Calculated properties

niobium nitride NbN in P-6m2, #187, solute Cd atoms, rich limits set by the pure elements or spontaneous vacancies, ignoring other compounds by r2SCAN (remark: this method missed its lab check; a structure wasn't relaxed in its final electronic state) => Nb-rich equilibrium activation enthalpy of diffusion via V_Nb, with its most stable site as the zero of energy 6.18 eV, activation energy for Nb-vacancy-mediated diffusion at equilibrium under N-rich conditions, referenced to the most stable site 3.52 eV
niobium carbide NbC in Fm-3m, #225, solute Y atoms, rich limits set by the pure elements or spontaneous vacancies, ignoring other compounds by optB86b-vdW on r2SCAN geometries (remark: the same calculation in r2SCAN missed its lab check; this route is in doubt) => Nb-rich equilibrium activation enthalpy of diffusion via V_Nb, with its most stable site as the zero of energy 8.56 eV, activation energy for Nb-vacancy-mediated diffusion at equilibrium under C-rich conditions, referenced to the most stable site 8.44 eV
Nb4N3 in I4/mmm, dissolved Cr, rich limits set by the pure elements or spontaneous vacancies, ignoring other compounds by optB86b-vdW on r2SCAN geometries (remark: the same calculation in r2SCAN missed its lab check) => Nb-rich equilibrium activation enthalpy of diffusion via V_Nb, with its most stable site as the zero of energy 5.05 eV, activation energy for Nb-vacancy-mediated diffusion at equilibrium under N-rich conditions, referenced to the most stable site 3.04 eV
niobium nitride Nb2N in P-31m, #162, solute Au atoms, rich limits set by the pure elements or spontaneous vacancies, ignoring other compounds by optB86b-vdW on r2SCAN geometries (remark: the same calculation in r2SCAN missed its lab check) => Nb-rich equilibrium activation enthalpy of diffusion via V_Nb, with its most stable site as the zero of energy 5.93 eV, activation energy for Nb-vacancy-mediated diffusion at equilibrium under N-rich conditions, referenced to the most stable site 4.36 eV